crystal	system	theory	remark	result
tungsten (110) surface with an ordered (2×1) oxygen adlayer in three-fold hollows at half-monolayer coverage	bis(ethylcyclopentadienyl)ruthenium adsorbed on a full inhibitor layer of butanethiol (bound by BuSH → C4H9S* + ½ H2; 5.3 per nm²), A = 1.70 nm² per cell	r2SCAN+rVV10	-	closest approach of the molecule's C to any inhibitor H atom 2.71 angstrom; Δz of the precursor's Ru from the undisturbed layer's top heavy atom, positive above it 2.5 angstrom; net Bader charge of the adsorbed molecule 0.02 e
bare Ru(10-10)	tetrakis(dimethylamido)hafnium adsorbed on a full inhibitor layer of (dimethylamino)trimethylsilane (bound by SiMe3(NMe2) → SiC5H14N* + ½ H2; 2.2 per nm²), 0.92 nm² cell	r2SCAN+rVV10	crowded by its periodic images; its electronic state is in doubt; r2SCAN+rVV10's magnetism here may be an artefact; the inhibitors move aside, over an unknown barrier	closest approach of the molecule's C to any inhibitor H atom 2.53 angstrom; Δz of the precursor's Hf from the undisturbed layer's top heavy atom, positive above it 0.9 angstrom; net Bader charge of the adsorbed molecule -0.01 e
bare TiN(100)	bis(ethylcyclopentadienyl)ruthenium adsorbed on a full inhibitor layer of butanoic acid (bound by nPrCOOH → C4H7O2* + ½ H2; 5.6 per nm²), 1.78 nm² cell	r2SCAN+rVV10	-	closest approach of the molecule's C to any inhibitor H atom 2.65 angstrom; Δz of the precursor's Ru from the undisturbed layer's top heavy atom, positive above it 2.9 angstrom; net Bader charge of the adsorbed molecule 0.01 e
clean copper (111) surface	tricarbonyl(trimethylenemethane)ruthenium adsorbed on a full inhibitor layer of thiophene (bound by thiophene → C4H3S* + ½ H2; 4.7 per nm²), A = 1.48 nm² per cell	r2SCAN+rVV10	-	closest approach of the molecule's C to any inhibitor H atom 2.61 angstrom; Δz of the precursor's Ru from the undisturbed layer's top heavy atom, positive above it 3.1 angstrom; net Bader charge of the adsorbed molecule -0.02 e